Simulation summary

Compound  Case  Theory  Remark  net Bader charge of the hafnium atom in the ground state [e]  Bader charge on Hf in the core-hole state, including the charge of the hole [e]
hydroxylated monoclinic HfO₂ (1̄11) facet with 2.3 terminal OH and 2.3 μ-OH groups per nm²  surface Hf atom (bonded to 6 O, and to O of the adsorbate; 1.6 Å below the adsorbate-free surface's top heavy atom) beside the adsorbed product of the step O-H* + Hf(MeCp)2Me(OMe) → O-Hf(MeCp)Me(OMe)* + MeCpH, coverage 0.76 per nm²  r2SCAN on r2SCAN+rVV10 geometries  the product may have lower forms  2.68  2.83